{"compound": "bare Ru(0001) slab", "system": "reaction Al(iBu)3 → Al(iBu)2* + iBu* (Al(iBu)3 = triisobutylaluminium) at a full inhibitor layer of aniline (bound by aniline → C6H6N* + ½ H2; 1.9 per nm²), simulation cell cross-section 1.57 nm²", "method": "r2SCAN+rVV10", "remark": "not checked against measurements; an unconfirmed saddle", "TS energy relative to separated reactants [eV]": -0.60, "energy barrier with respect to the adsorbed state [eV]": 1.39}
{"compound": "bare W(110) slab", "system": "reaction C2H5S2* → C2H5S* + S* at a full inhibitor layer of 1,2-ethanedithiol (bound by ethanedithiol → C2H5S2* + ½ H2; 3.4 per nm²), simulation cell cross-section 1.48 nm²", "method": "transition-state theory on rev-vdW-DF2//r2SCAN+rVV10", "remark": "r2SCAN+rVV10 missed its lab check on layers' densities and losses; with estimated vibrations", "Arrhenius activation energy Ea,f of the forward step, T = 250 °C [eV]": 0.18, "log10 of the first-order rate constant of the forward reaction in s⁻¹ at 250 °C": 11.4, "lg(rf / s⁻¹) per site, reverse reaction excluded, T = 250 °C": 11.3}